## Te on Si's site near the interface of pseudomorphic Si0.75Ge0.25 on Si(001), 2.1 Å inside the Si$_{0.75}$Ge$_{0.25}$ layer from interface no. 1, 4-fold Si coordination
DFT-HSE06 results
remark: one site in one model; includes a wider rearrangement of the stack; this method missed its lab check
vertical trap level above E$_{V}$ of Si$_{0.75}$Ge$_{0.25}$, charge state 0 → +1: 0.73 eV
relaxation energy after the vertical transition from charge 0 to +1: 0.01 eV
ΔQ between the relaxed geometries of charge states +1 and 0: 0.3 amu^½ Å